DFT results

Pt(111) clean surface, reaction SiH2Cl* → SiH2* + Cl* (further dissociation; following SiH2Cl2 → SiH2Cl* + Cl*; the grafted Si is bonded to one Pt of the surface), surface supercell of 1.07 nm² by transition-state theory on RPBE//r2SCAN+rVV10 (remark: not checked against measurements; its electronic state is in doubt) => log k (base 10, s⁻¹), 100 °C 5.4, log k (base 10, s⁻¹), 200 °C 6.9, log k (base 10, s⁻¹), 300 °C 7.8, log k (base 10, s⁻¹), 400 °C 8.5
hydroxylated α-cristobalite SiO2(101) with 4.9 single silanols per nm², reaction Fe(CO)5 → Fe(CO)4* + CO (neutral ligand's displacement), surface supercell of 1.63 nm² by transition-state theory on HSE06-D3(BJ)//r2SCAN+rVV10 (remark: not checked against measurements) => log10 of the rate coefficient in s⁻¹ for crossing the barrier out of the adsorbed state at 300 °C -0.6, log10 of the rate coefficient in s⁻¹ for crossing the barrier out of the adsorbed state at 400 °C 1.5
β-Si3N4(0001) with a mixed termination of 6.0 OH nm⁻² and 6.0 NH nm⁻², etch step (*N)SiF3 + HF(g) + NH3(g) → *NH + NH3(g) + SiF4(g) (HF breaking the last Si-N back bond, with NH3 as the proton's relay; once the site has reacted with 2 HF), in-plane cell area of 1.50 nm² by transition-state theory on r2SCAN+rVV10 (remark: this method missed its lab check on barriers; a higher saddle may lie on the way; a proton is already shared or passed in the adsorbed state; the adsorbed state has already changed a bond; the surface is metastable, as it has a lower form) => common logarithm of the rate coefficient in s⁻¹ for crossing the barrier from the adsorbed state at 25 °C -7.4, common logarithm of the rate coefficient in s⁻¹ for crossing the barrier from the adsorbed state at 250 °C 1.2
InN(000-1) surface with hydrogen adatoms, reaction SiH2(g) + H* → SiH3* (insertion in a surface bond) at a surface N atom, 0.75 ML H coverage, 1.30 nm² surface cell by transition-state theory on RPBE//r2SCAN+rVV10 (remark: not checked against measurements; a higher saddle may lie on the way; a lower path may exist) => log10 of the rate coefficient in s⁻¹ for crossing the barrier out of the adsorbed state at 400 °C -12.0, log10 of the rate coefficient in s⁻¹ for crossing the barrier out of the adsorbed state at 550 °C -7.3, log10 of the rate coefficient in s⁻¹ for crossing the barrier out of the adsorbed state at 700 °C -4.0
clean GaN(0001) with N adatoms, strained by −3.0% in its plane, reaction 2 N (adatoms) → N2(g) (desorption of a group V dimer) at two adatoms in neighbouring hollows (bare N and bare N), not counting the cost of moving one adatom there from the 2×2 pattern, 0.99 nm² cell by transition-state theory on r2SCAN+rVV10 (remark: not checked against measurements; a spin crossing wasn't calculated; its electronic state is in doubt; the forward barrier counts from a state in which a bond has already changed) => log10(k/s⁻¹) from an intermediate at 700 °C -1.3, log10(k/s⁻¹) from an intermediate at 900 °C 1.3, log10(k/s⁻¹) from an intermediate at 1100 °C 3.2
(110)-oriented germanium in which every top surface atom carries one H atom, etch step (*Ge)(*GeH)2GeH + HF(g) + H2O(g) → (*GeH)2GeHF + *GeH + H2O(g) (HF breaking the Ge-Ge back bond, with H2O as the proton's relay), in-plane cell area of 1.36 nm² by transition-state theory on RPBE//r2SCAN+rVV10 (remark: r2SCAN+rVV10 missed its lab check on barriers; this method's largest rise lies between other states) => common logarithm of the rate coefficient in s⁻¹ for crossing the barrier from the adsorbed state at 25 °C -19.0, common logarithm of the rate coefficient in s⁻¹ for crossing the barrier from the adsorbed state at 250 °C -6.6
Si(100)-(2×1) with a monolayer of hydrogen (one H on every dimerized Si), reaction Si-H* + GeBr4 → Si-GeBr3* + HBr (ligand exchange on a hydrogen-ended surface), simulation cell of area 1.18 nm² by transition-state theory on HSE06-D3(BJ)//r2SCAN+rVV10 with a ωB97M-V cluster correction (remark: not checked against measurements) => common logarithm of the rate coefficient in s⁻¹ for reaction from the adsorbed state at T = 300 °C -1.3, common logarithm of the rate coefficient in s⁻¹ for reaction from the adsorbed state at T = 400 °C 0.9
clean Si0.5Ge0.5(001)-2×1, strained to the lattice of Si (−2.0%), reaction Si2H6(g) → Si2H5* + H* (dissociative adsorption; Si2H5 goes to the Ge atom and H to the Si atom) at the two atoms of one dimer (bare Si and bare Ge), 2.36 nm² cell by transition-state theory on rev-vdW-DF2//r2SCAN+rVV10 (remark: r2SCAN+rVV10 missed its lab check on barriers; one random arrangement of the alloy) => log10 of the rate coefficient in s⁻¹ for crossing the barrier out of the adsorbed state at 800 °C 9.8, log10 of the rate coefficient in s⁻¹ for crossing the barrier out of the adsorbed state at 1000 °C 10.1